DFT results

- solid Ga(C14H23N2O2)(Me)2 (C14H23N2O2 has SMILES CC(C1=NC(C(C)C)CO1)=C1[N-]C(C(C)C)CO1), P212121 molecular solid, Z(prim) = 8, packing assumed isostructural with the Al analogue (hypothetical): rev-vdW-DF2 mean Ga-N bond length 1.983 Å, mean Ga-C bond length 1.986 Å, shortest intermolecular O-H contact 2.35 Å, shortest intermolecular H-H contact 2.17 Å, shortest intermolecular C-C contact 3.31 Å